crystal & symmetry & functional & volume per atom [Å^3/atom] \\
\hline
ZrPd$_2$Si$_2$ & I4/mmm & PET-OMAD-S (machine-learned potential) & 15 \\